First-principles data

* RhGeO4 (Cmmm): r²SCAN Im ε_inter at ħω = 3 eV 2.4, Im ε_inter at ħω = 5 eV 5.6
* rubidium calcium hydride (Pm-3m): r²SCAN bulk modulus B 26 GPa
* VZn13 (C2/m): r²SCAN ħω_p 3.09 eV, rms band velocity at the Fermi level 4.49 ×10⁵ m/s, electrical resistivity times electron MFP 25.4 ×10⁻¹⁶ Ω m², min. plasma freq. 2.80 eV, largest principal value of ω_p 3.36 eV, ρ × λ (best axis) 22.1 ×10⁻¹⁶ Ω m²
* CuH8C10O4F6 (P-1): HSE maximum magnitude of the atomic-sphere moment μ(Cu) 0.73 Bohr magnetons
* Li4FeIrO6 (C2): r²SCAN+U calculated smallest direct gap 0.30 eV
* NbMo (Imma): r²SCAN hyperbolic bandwidth 0.00 eV, average interband ε₂ between 800 and 2500 nm 44
* Cs2Cu(SeO4)2·4H2O (P2_1/c): r²SCAN shifted to the HSE06 gap n(0) 1.54, optical dielectric constant 2.38, index of refraction at 589 nm 1.55, long-wavelength birefringence 0.021, 589 nm birefringence 0.022, V_d 73
* NaBiMgBr6 (P-31c): r²SCAN+rVV10 shifted to the HSE06 gap n_⊥c (λ = 589 nm) 2.13, refractive index n_c at 589 nm 2.07
* La6As5P (C2/m): r²SCAN+rVV10 bulk modulus B 73 GPa
* KAgSeCl6 (P312): HSE calculated smallest direct gap 3.19 eV, calculated SOC-corrected band gap 3.00 eV, calculated direct band gap with SOC 3.02 eV
* BaGaNbO5 (C2/c): r²SCAN magnitude of e²qQ/h at the Ga site 6.54 MHz, highest NQR transition frequency for Ga 3.75 MHz, Nb-site V_zz 6.52 ×10²¹ V/m², η of the EFG at Nb 0.80, magnitude of e²qQ/h at the Nb site 50.5 MHz, highest NQR transition frequency for Nb 7.96 MHz
* Rb5OIBr2 (Immm): r²SCAN+rVV10 O-site V_zz -1.70 ×10²¹ V/m², η of the EFG at O 0.51, magnitude of e²qQ/h at the O site 1.05 MHz, highest NQR transition frequency for O 0.302 MHz, I-site V_zz 3.63 ×10²¹ V/m², η of the EFG at I 0.32
* NaLi3Nb4O12 (Im-3): r²SCAN+SOC hole-band spin splitting 0.00 meV, spin-splitting parameter α of the valence band 0.00 eV Å, spin-splitting energy ΔE (CB) 0.00 meV, spin-splitting strength α in the conduction band 0.00 eV Å
* C15H14N2OS2 (P-1): r²SCAN+rVV10 conduction-band density-of-states effective mass 6.7 mₑ, N_c at 300 K 4.3e+20 cm^-3, energy separation between the two lowest conduction bands 0.13 eV, valence-band hole effective mass 37 mₑ, hole density-of-states effective mass 12 mₑ, effective density of states in the valence band at 300 K 9.9e+20 cm^-3
* Sc6MgHf (P4/mmm): r²SCAN density of states at the Fermi energy including spin-orbit interaction 1.02 per eV per atom, binding energy per atom relative to free atoms (SOC included) 3.91 eV per atom
* TiWMn2 (P4/mmm): r²SCAN Im ε_inter at ħω = 3 eV 34, Im ε_inter at ħω = 5 eV 17
* Ni8Ga2Si (C2/m): r²SCAN bulk modulus B 207 GPa
* TiTa3C2As2 (P3m1): r²SCAN density of electronic states at ε_F 0.25 per eV per atom
* W2Fe3Co (P6_3/mmc): r²SCAN shortest Fe–Fe bond length 2.34 angstrom, NN Fe–Co separation 2.39 angstrom, NN W–Fe separation 2.74 angstrom
* Ag2MnSnBr6 (R-3): r²SCAN+U+rVV10 shifted to the HSE06 gap n_⊥c (λ = 589 nm) 2.31, refractive index n_c at 589 nm 2.34
* SrIr2In9 (P6/mmm): r²SCAN N_4d(E_F) of Sr in states/(eV·Sr atom) 0.20, N_5d(E_F) of Ir in states/(eV·Ir atom) 0.19, N_5s(E_F) of In in states/(eV·In atom) 0.030, N_5p(E_F) of In in states/(eV·In atom) 0.13
* Ba6Au3IBr2 (C2/m): r²SCAN+rVV10 formation energy per atom -1.3 eV per atom
* Ni2S (C2/c): r²SCAN reflection dip wavelength λ_dip 690 nm, reflectivity at the dip wavelength 51 %
* CsInBr3 (P-1): r²SCAN+rVV10 average Cs Bader charge 0.86 e, average In Bader charge 1.04 e, average Br Bader charge -0.63 e